r²SCAN+rVV10 predicts that the nickel arsenic sulfide (100) surface (space group Pca21) (slab thickness = 11.2 Å) has a density of electronic states g(E) within roughly 0.2 eV on either side of the Fermi level of 0.452 states/eV per atom.
HSE06 predicts that an As-for-Ge substitution in Zr3GeO8 (space group I-42m) (1-in-4 replacement) has a cell length a of 5.012 angstrom, a c of 10.46 angstrom, an average distance from the impurity site to the 4 nearest atoms of 1.848 angstrom and a volumetric strain based on volume per atom of 0.546 %.